Compound  System  Theory  Remark  Result
Mn diffusion along the coincidence interface of Cu(111) with N-terminated WC-type TaN(0001)  matched at 4:3 surface cells, rotated by 30°, TaN strained by -0.6% and -0.6%  DFT-PBEsol  the same calculation in r2SCAN missed its lab check; an idealized interface  activation energy including any defect formation (along [-101]) 1.41 eV; activation energy including any defect formation (along [1-21]) 1.41 eV; activation energy in the easiest direction minus the bulk's -0.62 eV; activation energy in the easiest direction minus the bulk's, plus the segregation energy -1.63 eV
a free-standing (111) film of 6 cation layers cut from polar orthorhombic (Pca21) Hf0.5Zr0.5O2  polar axis c, Hf and Zr in alternate planes, with 1 × (OH⁻ added on the positive face and H⁺ added on the negative face), doped with 2 Gd for Hf and 1 O vacancy per 45 Å² cell, dopants in the middle layers  PBEsol on r2SCAN+rVV10 geometries  not checked against measurements; the doped film is only metastable  solution energy (taking up bixbyite Gd2O3 and giving off monoclinic HfO2) 0.169 eV per Gd